Calculated properties

When Sb_3 cluster adsorbed on Cu(111) (most stable cluster geometry obtained, surface reaction not included) is calculated with DFT-PBEsol (remark: the same calculation in r2SCAN+rVV10 missed its lab check), the per-atom dissociation energy of the supported cluster into isolated adatoms is 0.30 eV, the E_(N−1) + E_1 − E_N (adsorbed clusters and isolated adatom) is 0.55 eV and the cohesive energy per atom of the adsorbed cluster, including its bonding to the surface, vs. free atoms (positive = bound) is 3.81 eV.
When Cu_6 adsorbed on Si(100)-(2×1) with every dimer terminated as OH–Si–Si–H and all OH ends on the same side of the row (most stable cluster geometry obtained, surface reaction not included) is calculated with HSE06+D3(BJ)//r2SCAN+rVV10 (remark: the same calculation in r2SCAN+rVV10 missed its lab check; an atom lies within the surface; includes the cost of raising sunken adatoms to the surface; rests on an intact structure that is metastable against reacting with the surface), the per-atom dissociation energy of the supported cluster into isolated adatoms is 0.63 eV.